[r2SCAN] Mg₄IrAg in #12: bulk modulus B = 65 GPa
[r2SCAN] CaRu2GeAs in I4mm: bulk modulus B = 114 GPa